| compound | symmetry | system | theory | remark | result |
|---|---|---|---|---|---|
| monoclinic Sn$_2$In$_2$CdMg$_3$Sr$_2$ | C2, #5 | - | vdW-DF-cx | doubtful: it includes the strain energy of another functional's geometry | formation energy -0.43 eV per atom |
| hexagonal BeLiAs | P6$_3$mc, #186 | - | TASK | - | calculated smallest direct gap 2.840 eV |
| orthorhombic HgP$_2$ | Pna2$_1$, #33 | +0.75% uniaxial strain along [001] | hybrid DFT (HSE06) | - | calculated band gap 1.95 eV |
| monoclinic Pb2Sn2SeSTe2 | P2/m | - | SCAN | doubtful: the cell and its end members may not have kept one structure | energy of mixing from PbSnSeTe and PbSnSTe in the P2/m structure 5.755 meV/atom |
| Cs2YbCl4 | I4/mmm | +0.75% biaxial strain in the (001) plane | r2SCAN50 | - | volume 36.7 Å³ per atom |
| trigonal Au$_2$TiYGe$_2$ | P3m1, #156 | on the lattice of YScAu2Ge2 | DFT (PBEsol) | - | density of states within about 0.2 eV of the Fermi level 0.574 states/eV per atom; spin polarisation near the Fermi level 51.39 %; largest spin moment on one atom 0.819 μB |
| orthorhombic ZrRb$_2$ClI$_2$Br$_3$ | Fmm2, #42 | - | DFT (PBEsol) | doubtful: the cell and its end members may not have kept one structure | energy of mixing from Rb2ZrClBr5 and Rb2ZrClI5 in the I4mm structure 2.891 meV/atom |
| GeNbSi2C3Sn | Cm | on the lattice of GePbSi2C3Sn | DFT (r2SCAN) | - | density of states within about 0.2 eV of the Fermi level 0.465 states/eV per atom |